First-principles data

| Crystal | Space group | Case | lab value | Functional | Remark | Result |
|---|---|---|---|---|---|---|
| tetragonal diplatinum silicide | No. 139 | (101) face, 6.6 Å thick layer | - | rev-vdW-DF2 | - | surface energy σ 1.6 J/m2 |
| B20 cobalt monogermanide | - | (001) face, 9.2 Å thick layer | - | SevenNet-0 (machine-learned potential) | - | surface energy σ 1.0 J/m2 |
| triclinic magnesium metatitanate | No. 2 | neutral magnesium interstitial, 30-atom host supercell | undoped MgTiO3 (R-3): band gap = 3.7 eV (298 K) | B3LYP | - | calculated widest DOS gap near the Fermi level EF 4.472 eV; calculated E_LUMO − E_HOMO 0.829 eV |
| orthorhombic Pt2GeSi | No. 26 | (010) face, 18.3 Å thick layer | - | DFT-LDA | - | N(E) within ~0.2 eV of EF 0.383 states/eV per atom |
| orthorhombic AgLi2Sb | No. 63 | (100) face, 4.0 Å thick layer | - | revPBE+D3(BJ) | - | calculated energy gap 0.2 eV |
| cubic VMg7 | No. 225 | - | - | DFT (PBE) | not the ground state | cell parameter a 8.837 Å |
| HfTi3N4 | P4/mmm | neutral Ti vacancy (site 1 of 2), 32-atom cell, from the pure elements | - | PET-OMat-S (machine-learned potential) | - | defect formation energy 2.8 eV |
| tetragonal osmium(IV) oxide | No. 136 | (100) face, 8.9 Å thick layer | - | DFT (PBEsol) | - | N(E) within ~0.2 eV of EF 0.486 states/eV per atom |
| H2CdGeO4 | Pm | neutral H vacancy (site 2 of 2), 32-atom cell, from the pure elements | - | vdW-DF-cx | doubtful: it includes the strain energy of another functional's geometry | defect formation energy 2.6 eV |
| monoclinic cobalt(II) tantalate | No. 12 | - | - | DFT (PBEsol) | - | maximum site-projected spin moment 2.449 μB |
| orthorhombic SnSi2CGe2 | No. 44 | (010) face, 7.7 Å thick layer | - | DFT (PBEsol) | - | avg. NN distance rNN 2.235 Å; slab thickness between the outermost nuclei 6.525 Å; shortest interatomic contact 1.929 Å |
| monoclinic HgZnCd2Se4 | No. 7 | - | - | DFT (PBE) | - | Hg–neighbour distance averaged over the 4 closest atoms 2.694 Å; Zn–neighbour distance averaged over the 4 closest atoms 2.514 Å |
| orthorhombic tin(II) sulfide | No. 62 | (110) face, 9.5 Å thick layer | - | MS2 | - | surface energy σ 0.5 J/m2 |
| hexagonal Cr2AsSb | No. 187 | (11-20) face, 5.7 Å thick layer | - | DFT (PBE) | - | magnetic moment per atom 1.5 μB per atom |
| triclinic SnSi2GeO8 | No. 1 | neutral missing oxygen atom (site 2 of 8), 24-atom simulation cell, with respect to the elemental phases | - | r2SCAN+D3(BJ) | doubtful: it includes the strain energy of another functional's geometry | defect formation energy 3.9 eV |
| monoclinic GeSi5N8 | No. 6 | substitutional carbon on the nitrogen site (site 6 of 8), 1 in every 24 substituted | - | r2SCAN+rVV10 | - | net spin magnetic moment per cell 1 μB; maximum site-projected spin moment 0.404 μB |
| tetragonal InAlN2 | No. 115 | - | - | DFT-LDA | doubtful: it includes the strain energy of another functional's geometry | formation energy referenced to the F-43m phases of InN and AlN 49.77 meV/atom |
| monoclinic Sn2CdO3 | No. 8 | - | - | DFT (PBEsol) | doubtful: it includes the strain energy of another functional's geometry | E_f -1.2 eV/atom |
| In2ScAlN4 | Cm | - | - | DFT (PBE) | - | In–neighbour distance averaged over the 4 closest atoms 2.161 Å |
| trigonal SiSn | No. 156 | substitutional aluminum on the silicon site (next to 4 Si), 1 in every 12 substituted | - | r2SCAN+rVV10 | doubtful: it includes the strain energy of another functional's geometry | substitution energy -0.5 eV |
| cubic Ga3AlSb4 | No. 215 | substitutional germanium on the gallium site, 1 in every 12 substituted | - | DFT (PBE) | doubtful | substitution energy 0.9 eV |
| monoclinic GaAlBeO4 | No. 11 | - | - | DFT (PBEsol) | - | hole effective mass mh* harmonically averaged over directions 2.574 m0 |
| rhombohedral AlGa2InO6 | No. 146 | neutral lithium interstitial, 40-atom host supercell | - | DFT (PBE) | - | maximum displacement of a host atom from its unrelaxed position 0.303 Å |
| TiTaSi2 | P-6m2 | neutral Ta vacancy, 36-atom cell, from the pure elements | - | PET-MAD-S 1.6 (machine-learned potential) | - | defect formation energy 2.3 eV |